| Formula | Space group | System | Method | Remark | Result |
|---|---|---|---|---|---|
| bond scission in cyclo[CH(SiCl₂)CHCHCHCH]* giving (Cp)* and SiCl₂* on the Si-terminated (210) facet of HfSi (cell edges b < c < a) | - | - | optB88-vdW//rev-vdW-DF2 | not checked against measurements | reaction energy for separately adsorbed reactants and products -0.37 eV |
| fluorinated monoclinic HfO₂(001) with 7.6 × 10¹⁴ bridging F atoms/cm² | - | surface Hf atom (bonded to 4 O, 2 F and H, and to B of the adsorbate; 1.0 Å below the adsorbate-free surface's top heavy atom) beside reacted B2H6 (rearranged), surface concentration Γ = 0.95 nm⁻² | r²SCAN+rVV10 | one of several forms of this termination; the surface is metastable, as it has a lower form; other products may be lower | min. Hf-O bond distance 2.03 Å; d_max(Hf–O) 2.27 Å; min. Hf-F bond distance 2.09 Å; d_max(Hf–F) 2.12 Å; r(Hf-H) 2.19 Å; Hf–B bond length to the adsorbate 2.69 Å |
| reactant complex of the gas-phase abstraction Si(CH3)3(N(CH3)2) + O → Si(CH2)(CH3)2(N(CH3)2) + OH | - | triplet state | r²SCAN-D4//ωB97X-D3(BJ) | not checked against measurements | enthalpy at 298 K with respect to the infinitely separated reactants -62.8 kJ mol⁻¹ |
| otherwise H-covered Si(001)-2×1 | - | band of the bend of CH bonded to C and Si (the lower in wavenumber of 2 such; one mode per cell) at the reacting site after the step C2H2(g) → C2H2* (at the two atoms of one dimer (bare Si and bare Si)), 2.4 nm² cell | rev-vdW-DF2 | not checked against measurements; the product may have lower forms | per-cell infrared absorption intensity for light polarized normal to the surface 0.1 km/mol |
| baddeleyite (ZrO₂) | - | Zr-site La next to O-site N, most stable configuration of each charge state | HSE06 | not checked against measurements | minimum principal component of the elastic dipole tensor for q = 0 (positive = expansive) 13.6 eV; intermediate eigenvalue of the elastic dipole tensor in charge state 0 (positive for lattice expansion) 20.3 eV; P_1 in the 0 charge state (elastic dipole principal values ordered P_1 ≥ P_2 ≥ P_3, positive for dilatation of the crystal) 27.5 eV |
| In₀.₅Ga₀.₅P(001)-(2×2) surface covered by H | - | band of the bend of PH bonded to Ga, In and P (the lower in wavenumber of 2 such; one mode per cell) at the reacting site before the step Zn(CH3)2(g) + H* → ZnCH3* + CH4(g) (at a surface P atom; with one H on each dimer), 1.3 nm² supercell | r²SCAN+rVV10 | not checked against measurements | per-cell infrared absorption intensity for light polarized normal to the surface 0.0 km/mol |
| (101) surface of α-cristobalite SiO₂ with 4.9 Q³ silanols/nm² | - | band of the O-H stretch of OH bonded to Si (one mode per cell) at the reacting site before the step O-SiMe3* + WF6 → O-WF5* + SiMe3F (earlier: SiMe3(NMe2) binds at O-H and loses NMe2 as HNMe2), 1.6 nm² supercell | r²SCAN+rVV10 | - | average length of the stretching bonds 0.963 Å; longitudinal Cartesian force constant between the bonded atoms 48.9 eV/Å² |
| HfZrO₄ | P2₁, monoclinic | Hf-site Au, ordered alloy, elemental reference states for all atomic chemical potentials | r²SCAN with HSE06 band edges | not checked against measurements | E_form (E_F at midgap) 11.46 eV; favored charge state for the Fermi level at the gap center -1 e |
| AlN | - | Al-site B next to Al-site Ge, charge +1, Cs symmetry, atom: the defect's B, with 4 N as neighbours | r2SCAN | - | ω_E (stiffest axis, all other atoms clamped) 667 cm^-1; middle principal Einstein frequency of the atom with the rest of the lattice held fixed 643 cm^-1; ν̃_E (softest axis, all other atoms fixed) 543 cm^-1 |
| bare Rh(111) surface | - | ordered monolayer of the phosphonic acid C6H7O3P (R-PO(OH)2 → RPO3* + H2, R = phenyl), 3.22 molecules/nm², 1 per cell | BEEF-vdW on rev-vdW-DF2 geometries | not checked against measurements | monolayer formation energy per molecule from the uncoated substrate and the vapor (negative values favorable) -0.61 eV; work function of the surface without the monolayer 5.37 eV |
| Pt(CH2)(CH3)(cod) adsorbed on Pt(111) | - | cod: 1,5-cyclooctadiene | rev-vdW-DF2 | this method missed its lab check; an adsorbate's ring lies on the surface, and has nearly left its metal | formation energy E_f with respect to solid platinum and gaseous CH₄ and H₂ 8.12 eV |
| amorphous Ga-Zn oxide (Ga:Zn = 1:5) | - | O atom (bonded to 1 Ga and 2 Zn; 3.74 Å from the defect) at interstitial H (charge -1; as a hydroxyl; nearest metals Ga at 2.4 Å, Zn at 2.4 Å, Zn at 2.8 Å, Zn at 3.0 Å and Zn at 3.1 Å) | HSE06 on r²SCAN geometries | such values missed their lab check; a learned potential made the glass; metals trap two of the electrons, and in HSE06 such forms are almost never as stable as charge +1; includes a lasting rearrangement of the glass | ¹⁷O C_Q 5.67 MHz |